* bare amorphous InGaZnO4, surface Zn atom (bonded to 3 O; 1.2 Å below the adsorbate-free surface's top heavy atom) beside intact adsorbed SiMe3(NHSiMe3), coverage 0.86 per nm²: r²SCAN ΔSCF on r²SCAN+rVV10 geometries (remark: its lab check passed, but had no case like this; one small patch, and a learned potential made the glass; its calibration, in a metal, may not carry over; a bond of the surface opens) zinc 2p3/2 ionisation energy referred to the adsorbate-free surface's vacuum level after calibration against a single measured line 1027.44 eV
* surface-hydroxylated m-HfO2(-111) (2.3 OH_t and 2.3 OH_br per nm²), Hf atom (in C8H20HfN2; bonded to 2 N, and to 4 O of the surface) of the adsorbed product of the step O-H* + O-Hf(NEt2)3* → (O)2Hf(NEt2)2* + HNEt2 (earlier: Hf(NEt2)4 binds at O-H and loses NEt2 as HNEt2), adsorption density 0.76 nm⁻²: r²SCAN+rVV10 (remark: the product may have lower forms) shortest Hf-N bond distance 2.03 angstrom, maximum Hf–N bond length 2.26 angstrom, length of the shortest bond from hafnium to surface oxygen 1.93 angstrom, longest adsorbate–surface Hf–O bond 2.62 angstrom, vertical position with respect to the top non-H surface atom prior to adsorption 0.4 angstrom
* reaction Al(CH3)3Cl* + Cu* → Al(CH3)2Cl* + Cu(CH3)* on Cu(111): harmonic transition-state theory on rev-vdW-DF2 (remark: this method missed its lab check on barriers; the saddle is only one stage's, and another may be higher; DFT didn't follow the whole path) base-10 logarithm of the per-site forward rate constant in s⁻¹ at 200 °C and unit coverages 11.9, base-10 logarithm of the per-site forward rate constant in s⁻¹ at 300 °C and unit coverages 11.9, base-10 logarithm of the per-site forward rate constant in s⁻¹ at 400 °C and unit coverages 12.0
* amorphous 10:1:1 indium-gallium-zinc oxide, hydroxyl's O at interstitial H (charge +1): LAK with a full core hole on r²SCAN geometries (remark: such values missed their lab check; a learned potential made the glass; some sites aren't minima in HSE06; some sites include a lasting rearrangement of the glass) average oxygen K-edge X-ray absorption threshold of 15 sites, taken where the cross section reaches 0.25 Mb with 1 eV broadening and calibration against the measured peak of ZnO 533.35 eV, O K-edge onset (σ = 0.25 Mb, 1 eV broadening, calibrated to expt. ZnO peak, min. of 15 sites) 532.86 eV, upper end of the range of oxygen K-edge onsets across 15 sites (defined at 0.25 Mb, 1 eV spectral broadening, energy axis calibrated with the measured ZnO peak) 533.80 eV, 1σ width of the distribution of O K-edge absorption onset energies over 15 sites 0.28 eV, O K-edge XAS leading-edge position at a cross section of 0.25 Mb, averaged across the 4 absorbing atoms each bonded to 2 In, with 1 eV broadening and energies calibrated to the measured ZnO peak 533.26 eV, average O K-edge XAS onset for the 4 atoms with 2 In and 1 Zn nearest neighbors (σ_abs = 0.25 Mb, 1 eV broadening, calibrated against the measured peak of ZnO) 533.55 eV
* gas-phase dissociative ionization e⁻ + W(OMe)4 → W(OMe)3 + OCH3⁺ (rearranged) + 2 e⁻: B2GP-PLYP-D3(BJ)//ωB97X-D3(BJ) (remark: not checked against measurements) thermochemical threshold at 0 K 11.42 eV
* amorphous HfO2 on amorphous InGaZn4O7, Zn atom (bonded to 4 O at 1.91 to 2.09 Å; 2.5 Å into the amorphous InGaZn4O7 from the interface) in a stack: DFT-HSE06 (remark: one small model of the interface) ground-state intrinsic atomic orbital charge q_IAO of Zn 1.48 e
* gas-phase dissociation SiH2(tBu)⁻ → SiH(tBu) + H⁻: ωB97M-V//ωB97X-D3(BJ) (remark: not checked against measurements) E_diss at 0 K 3.38 eV
* isolated system of one neutral fluorine atom and one neutral rhodium atom, lowest state found, a positive value means Rh is the positive end of the dipole: scalar-relativistic r²SCAN dipole moment at a separation of 1.1 Å -2.70 D, dipole moment at a separation of 1.2 Å -1.69 D, dipole moment at a separation of 1.3 Å -0.58 D, dipole moment at a separation of 1.4 Å 0.53 D, dipole moment at a separation of 1.5 Å 1.23 D, dipole moment at a separation of 1.6 Å 2.15 D
* Cl_O in amorphous In-Zn oxide (In:Zn = 1:1), oxygen position formerly bound to four indium atoms at 2.10, 2.14, 2.17 and 2.18 Å, Fermi level at the bottom of the conduction band, relative to half a molecule each of Cl2 and O2: HISS (remark: a learned potential made the glass; not checked against measurements; one site in one model; includes a lasting rearrangement of the glass) charged-state formation energy (q = -1) 4.24 eV
* Gd-doped polar orthorhombic Hf0.5Zr0.5O2 (Pca2₁) with Gd on 12.5% of cation sites and charge-compensating vacancies on 3.12% of O sites, (111) film, +2% biaxial strain, one Hf14Zr14Gd4O62 SQS: DFT-PBEsol (remark: not checked against measurements; the polar phase is strongly distorted) one third of the trace of the optical dielectric tensor 5.17
* reaction Ru(PF3)5(g) + 5/3 O3(g) → Ru(s) + 5 POF3(g): rev-vdW-DF2 (remark: this method missed its lab check, putting depositions too far uphill) reaction energy from total electronic energies -13.74 eV, Gibbs free energy of reaction at 200 °C and 1 bar partial pressure of each gas -15.21 eV, Gibbs free energy of reaction at 300 °C and 1 bar partial pressure of each gas -15.51 eV, Gibbs free energy of reaction at 400 °C and 1 bar partial pressure of each gas -15.80 eV
* 4H-SiC, bismuth replacing carbon (Bi_{C}), Wyckoff 2b, 4 × Si at ⟨d⟩ = 1.88 Å, all Δμ = 0 relative to the elements: rev-vdW-DF2 with HSE06 band edges (remark: not converged with the cell's size; not checked against measurements) defect formation energy at mid-gap 8.67 eV, favoured charge state with the Fermi energy at the middle of the band gap 1 e
* reaction Mo(CH2CHCH2)Cp(CO)2* + O* → Mo(cyclo[CCHCHCHCH])(CH2CHCH2)(CO)2* + OH* on Mo(111): harmonic transition-state theory on RPBE//rev-vdW-DF2 log10 of the site-normalized backward rate constant in s⁻¹ at unit coverages, 300 °C 4.1
* Ni(110) + 17.7 H/nm² (adsorbed on the bare surface), reaction H(g) → H(surface), simulation cell with a 0.68 nm² cross-section parallel to the surface: RPBE//r²SCAN+rVV10 (remark: r2SCAN+rVV10 missed its lab check; its electronic state is in doubt) coverage-averaged reaction energy, 0 → this coverage -2.54 eV
* non-crystalline In-Zn oxide of metal composition In:Zn = 2:1, O atom (neighbours In at 2.14 Å (which has 5 O), In at 2.19 Å (5 O), In at 2.24 Å (6 O), In at 2.28 Å (6 O)), pristine, quenched model 1: HSE06 ΔSCF on r²SCAN geometries (remark: not checked against measurements; a learned potential made the glass) ΔBE(O 1s) relative to the O mean in the defect-free film 0.09 eV
* AlF on Rh(111): rev-vdW-DF2 minimum adsorbate–surface Al–Rh distance 2.46 angstrom, Al-F bond length of the adsorbed species 1.66 angstrom
* a-SiO2 with an OH site density of 4.1 sites/nm², reaction Ru(tmm)(CO)3 → Ru(tmm)(CO)2* + CO (Ru(tmm)(CO)3 = tricarbonyl(trimethylenemethane)ruthenium) at a full inhibitor layer of HCOOH (bound by HCOOH + OH* → CHO2* + H2O; 4.1 per nm²), cell footprint 1.45 nm²: r²SCAN+rVV10 (remark: not checked against measurements; an unconfirmed saddle; one patch of a glass that a learned potential made; the slab has a lower form) apparent activation energy relative to the separated reactants 1.28 eV, ETS − EIS, with the adsorbed state as initial state (IS) 1.82 eV, shift of the transition-state energy by the inhibitor, inhibited less uninhibited surface, each at its best site 0.24 eV
* Si(111):H (1 H per top Si), etch step (*Si)3Si• + SF6(g) → (*Si)3SiF + SF5(g) (the dangling bond taking F from SF6), computational cell spanning 1.15 nm² in the surface plane: transition-state theory on HSE06-D3(BJ)//r²SCAN+rVV10 (remark: this method missed its lab check on barriers; semilocal DFT tends to lower or remove radicals' barriers) log10 reaction rate (s⁻¹ per free site, from gas, 1 Torr, 25 °C) -2.1, log10 reaction rate (s⁻¹ per free site, from gas, 1 Torr, 250 °C) 0.5, log10 reaction rate (s⁻¹ per free site, from gas, 1 Torr, 600 °C) 2.0, log10 of the elementary-step rate constant in s⁻¹ from the adsorbed state at T = 25 °C 5.6, log10 of the elementary-step rate constant in s⁻¹ from the adsorbed state at T = 250 °C 9.0
* surface step Si3H8* + Br* ⟶ SiH3SiH2SiH2* + HBr* on tetragonal WSi2(112) terminated by Si: harmonic transition-state theory on optB88-vdW//rev-vdW-DF2 (remark: the same calculation in rev-vdW-DF2 missed its lab check on barriers) base-10 logarithm of the per-site forward rate constant in s⁻¹ at 200 °C and unit coverages -1.9, base-10 logarithm of the per-site forward rate constant in s⁻¹ at 300 °C and unit coverages 0.6, base-10 logarithm of the per-site forward rate constant in s⁻¹ at 400 °C and unit coverages 2.3, log10 of the site-normalized backward rate constant in s⁻¹ at unit coverages, 300 °C 6.3
* CH4 adsorbed on fluorinated wurtzite ZnO(10-10), with 11.9 F per nm², coverage 0.75 per nm², intact: rev-vdW-DF2//r²SCAN+rVV10 (remark: not checked against measurements; the surface is metastable, as it has a lower form) adsorption energy, defined as E(adsorbate/surface) − E(surface) − E(free adsorbate) -0.14 eV
* bare Pt(111) slab, dicarbonyl(cyclopentadienyl)(ethyl)ruthenium adsorbed, 1.07 nm² supercell, gas pressure 10 Pa: transition-state theory on optB88-vdW//r²SCAN+rVV10 (remark: not checked against measurements; its electronic state is in doubt) common logarithm of the fraction of sites occupied by the intact molecule at equilibrium at 250 °C, disregarding reactions 0.0
* wurtzite GaN, fluorine-fluorine pair (F_{i}–F_{i}), charge -1, spin 1/2, about Cs symmetry, nucleus: Ga with 4 N at 1.96 to 1.97 Å, 2.46 Å from the atom with the most spin: PBEsol on HSE06 geometries (remark: the isotropic part lacks core polarization) isotropic hyperfine parameter a(⁶⁹Ga) -49.8 MHz, dipolar hyperfine coupling T(⁶⁹Ga) (A∥ = A_iso + 2T) 2.88 MHz
* gas-phase ligand exchange Rh(acac)(cod) + BH3 → RhH(cod) + BH2OC(CH3)(CHC(CH3)(O)), acac: acetylacetonate, cod: 1,5-cyclooctadiene: transition-state theory with Eckart tunneling on PW6B95-D3(BJ)//ωB97X-D3(BJ) (remark: not checked against measurements; a lower saddle may exist; overstated, as the saddle lies below the reactants) decadic logarithm of the reaction rate constant in cm³ per molecule per second at 100 °C in the high-pressure limit -12.4, decadic logarithm of the reaction rate constant in cm³ per molecule per second at 200 °C in the high-pressure limit -12.7, decadic logarithm of the reaction rate constant in cm³ per molecule per second at 300 °C in the high-pressure limit -12.8, decadic logarithm of the reaction rate constant in cm³ per molecule per second at 400 °C in the high-pressure limit -12.9
* bare amorphous Al2O3 surface, reaction MoF6 → MoF5* + F*, cell footprint 1.11 nm²: HSE06-D3(BJ)//r²SCAN+rVV10 (remark: r2SCAN+rVV10 missed its lab check on barriers; a higher saddle may lie on the way; one patch of a glass that a learned potential made) apparent activation energy relative to the separated reactants -2.39 eV